Cu4ZrPd3 intermetallic (Im-3m, #229) | EAM (force field) (remark: doubtful: the cell and its end members may not have kept one structure) | ΔH_mix relative to CuZr (Pm-3m) and CuPd (Pm-3m) -93.28 meV per atom